First-principles data

| compound | space group | case | method | remark | average displacement of first-nearest-neighbor atoms away from the defect site [Å] | largest displacement magnitude among host-lattice atoms [Å] |
|---|---|---|---|---|---|---|
| C1 N3 Ti2 Zr2 | R3m | neutral N vacancy defect (Vac_{N}) (site 2 of 3), periodic cell with 32 atoms | r²SCAN | - | 0.063 | 0.096 |
| Ge1 N4 Si2 | Pm | neutral Si vacancy defect (Vac_{Si}) (site 2 of 4), periodic cell with 28 atoms | PBE | - | 0.107 | 0.198 |
| Ag10SbPS8 | Cm | neutral Ag vacancy (site 3 of 6), 40-atom cell | r²SCAN | - | -0.064 | 1.046 |
| orthorhombic tin monosulfide | Pnma | neutral Sn antisite on the S site (Sn_{S}), periodic cell with 32 atoms | rVV10 | - | 0.186 | 0.329 |
| Al4 Mg1 O8 Zn1 | Cm | neutral O vacancy defect (Vac_{O}) (site 4 of 8), periodic cell with 28 atoms | PBE | - | -0.078 | 0.352 |
| Mo4 S4 Se3 Te1 | P3m1 | neutral Se antisite on the S site (Se_{S}) (site 4 of 4), periodic cell with 36 atoms | PBE+D3(BJ) | - | 0.042 | 0.045 |
| Cd1 Mn1 O6 Ti2 | Pc | neutral Ti antisite on the Cd site (Ti_{Cd}), periodic cell with 40 atoms | PBEsol | not the ground state | -0.200 | 0.374 |
| Sb2Se2Te | R-3m | neutral Se-on-Te antisite, 35-atom cell | PBE+D3(BJ) | - | -0.086 | 0.097 |
| SnGeSi2O8 | Cmm2 | neutral O vacancy (next to 1 Ge and 2 Si), 24-atom cell | PBE | - | 0.024 | 0.545 |
| Al2 As1 P1 | R3m | neutral P antisite on the Al site (P_{Al}) (next to 1 As and 3 P), periodic cell with 28 atoms | PBEsol | - | 0.041 | 0.070 |
| Ta3NbC4 | I4/mmm | neutral Nb vacancy, 32-atom cell | r²SCAN | - | 0.026 | 0.091 |
| Cu1 In5 O8 | F-43m | neutral In vacancy defect (Vac_{In}) (6-fold site), periodic cell with 28 atoms | PBE | - | 0.233 | 0.687 |
| Al5 As4 P1 | Cm | neutral As vacancy defect (Vac_{As}) (site 3 of 4), periodic cell with 30 atoms | PBEsol | - | -0.295 | 0.528 |
| ThSbTe | P4/nmm | neutral Te-on-Th antisite, 24-atom cell | r²SCAN | - | 0.084 | 0.151 |
| Cd2 Ga1 P4 Ta1 | Pmm2 | neutral Cd vacancy defect (Vac_{Cd}), periodic cell with 32 atoms | PBEsol | - | -0.310 | 1.191 |
| Li6MgF8 | Fm-3m | neutral F vacancy (5-fold site), 30-atom cell | PBEsol | - | 0.066 | 0.115 |
| half-Heusler ScPtSb | F-43m | neutral Sc-on-Sb antisite, 24-atom cell | r²SCAN | - | -0.064 | 0.064 |
| PtCuAl4 | I422 | neutral Cu-on-Al antisite, 24-atom cell | PBEsol | - | -0.024 | 0.141 |
| alpha-germanium selenide | Pnma | neutral Se vacancy defect (Vac_{Se}), periodic cell with 32 atoms | r2SCAN+rVV10 | - | -0.451 | 0.504 |
| Mo1 N3 Ta1 W1 | R3 | neutral Ta antisite on the Mo site (Ta_{Mo}), periodic cell with 24 atoms | r²SCAN | - | -0.022 | 0.029 |
| HfNCl | R-3m | neutral Hf vacancy, 24-atom cell | PBE+D3(BJ) | - | 0.124 | 0.149 |
| Ba3 Hf1 O9 Ti2 | Cmm2 | neutral O vacancy defect (Vac_{O}) (next to 2 Hf), periodic cell with 30 atoms | PBEsol | - | 0.015 | 0.056 |
| Ge3 Sn1 | P6_3mc | neutral Ge vacancy defect (Vac_{Ge}) (next to 1 Ge and 3 Sn), periodic cell with 32 atoms | PBEsol | - | -0.403 | 0.405 |
| Ge5 N8 Sn1 | Pm | neutral Ge vacancy defect (Vac_{Ge}) (site 1 of 5), periodic cell with 28 atoms | PBE | - | -0.036 | 0.151 |
| Zr3TiC4 | Pm-3m | neutral Zr vacancy, 32-atom cell | r²SCAN | - | 0.085 | 0.102 |
| Al1 Cu1 O6 Ti2 | R3 | neutral Al vacancy defect (Vac_{Al}), periodic cell with 40 atoms | PBEsol | - | 0.192 | 0.243 |
| Li2 Si1 | R-3m | neutral Li vacancy defect (Vac_{Li}) (11-fold site), periodic cell with 24 atoms | r²SCAN | - | -0.074 | 0.344 |
| InGa2AlO6 | R3 | neutral In-on-Ga antisite (site 2 of 2), 40-atom cell | PBE | - | 0.111 | 0.139 |
| Mo3 W4 | I4/mmm | neutral W vacancy defect (Vac_{W}) (next to 4 Mo and 4 W), periodic cell with 35 atoms | r²SCAN | - | -0.021 | 0.025 |
| L11 PtCu | R-3m | neutral Pt antisite on the Cu site (Pt_{Cu}), periodic cell with 32 atoms | PBE | - | 0.025 | 0.054 |
| GaAl6PAs6 | P1 | neutral Al vacancy (site 6 of 6), 28-atom cell | PBEsol | - | -0.191 | 0.277 |
| γ-HAlO2 | Cmc2_1 | neutral O vacancy defect (Vac_{O}) (4-fold site), +0.8% biaxial strain in the (010) plane, 32-atom supercell | PBE+D3(BJ) | - | -0.028 | 0.043 |